Simulation summary

When a (100) slab of Co<sub>2</sub>Ge<sub>3</sub>O<sub>8</sub> (C2/m) (d<sub>slab</sub> = 14.3 Å) is calculated with HSE06, the surface energy is 0.58 J/m2.
When CaZn<sub>2</sub>AlSi (Imm2) is calculated with r2SCAN, the formation energy is -0.37 eV/atom.
We ran HSEsol on the point defect Zr<sub>Sr</sub> in SrAg<sub>5</sub> (F-43m) (site fraction 1/4) and found that its density of states within about 0.4 eV of the Fermi level is 0.367 states/eV per atom.
We ran PBEsol on a (11-20) slab of LaYBi<sub>2</sub> (R-3m) (d<sub>slab</sub> = 9.1 Å) and found that its density of states within about 0.2 eV of the Fermi level is 0.304 states/eV per atom.
We ran r2SCAN on La4Pt3Ag (Pmm2) and found that its density of states within about 0.4 eV of the Fermi level is 0.772 states/eV per atom.
When NbW<sub>2</sub>Ge<sub>2</sub>Si<sub>4</sub> (I4mm) is calculated with MACE-MPA-0 (machine-learned potential), the formation energy is -0.28 eV/atom.
When the neutral point defect v<sub>Mg</sub> in MgScRh<sub>4</sub> (F-43m) (supercell size: 24 atoms) is calculated with PBEsol, the mean outward shift of the defect site's first shell of neighbours is -0.029 Å and the largest shift of a host atom is 0.213 Å.
When ordered Ge<sub>0.5</sub>Si<sub>0.5</sub>C (Ama2) is calculated with r2SCAN+SOC (remark: doubtful: it includes the strain energy of another functional's geometry), the formation energy is 0.87 eV/atom.
When the neutral point defect v<sub>Pd</sub> in Ti<sub>2</sub>Pt<sub>2</sub>Pd (P4/mbm) (30-site supercell, all Δμ = 0 relative to the elemental phases) is calculated with rMS-RPBEl (remark: doubtful: it includes the strain energy of another functional's geometry), the formation energy is 2.41 eV.
When the point defect Y<sub>Ba</sub> (site 1 of 2) in 6H-BaRuO<sub>3</sub> (P6<sub>3</sub>/mmc) (site fraction 1/6) is calculated with PBEsol, the density of states within about 0.4 eV of the Fermi level is 0.617 states/eV per atom.
We ran Stillinger-Weber (force field) on CdHg2STe2 (Imm2) and found that its lowest optical phonon at the zone centre (negative if imaginary) is 47.99 cm⁻¹.
We ran HSE06 on a (110) slab of Au<sub>2</sub>Al (Fm-3m) (d<sub>slab</sub> = 4.2 Å) (remark: doubtful: it includes the strain energy of another functional's geometry) and found that its surface energy is 0.81 J/m2.
We ran LDA on ordered Sn<sub>0.5</sub>Ge<sub>0.5</sub>S<sub>0.25</sub>Te<sub>0.75</sub> (Pm) and found that its calculated widest gap near the Fermi level is 0.417 eV and its calculated gap between filled and empty levels is 0.417 eV.
When IrPt<sub>2</sub>AgO<sub>6</sub> (R3) is calculated with r2SCAN, the formation energy is -0.40 eV/atom.
We ran HSE06 on a (100) slab of ZrPd<sub>2</sub>Al<sub>5</sub> (I4/mmm) (d<sub>slab</sub> = 6.1 Å) (remark: doubtful) and found that its density of states within about 0.2 eV of the Fermi level is 0.376 states/eV per atom.
When CoMg4 (Pm-3m) is calculated with PBEsol, the bulk modulus is 44 GPa.